Formula & Symmetry & Theory & Formation energy [eV per atom] \\
\hline
Nb3SbS6 & P6322, #182 & DFT-r2SCAN & -1.10 \\